Computed values

Formula; Case; Theory; Remark; lg(k_fwd/s⁻¹) at 200 °C; lg(k_fwd/s⁻¹) at 300 °C; lg(k_fwd/s⁻¹) at 400 °C
reaction Ir(MeCp)(cod)* → Ir(cyclo[CCH2CH2CHCHCH2CH2CH])(MeCp)* + H* on Ir(111) precovered with 3.7 NH per nm²; 1.61 nm² cell, cod: 1,5-cyclooctadiene; harmonic transition-state theory on r²SCAN+rVV10//rev-vdW-DF2; "the same calculation in rev-vdW-DF2 missed its lab check on clean surfaces' barriers; the layer has a lower arrangement that the search missed; the search may have missed a lower arrangement of the layer; may be too fast, as any rise to the separated fragments isn't counted"; 4.5; 5.9; 7.0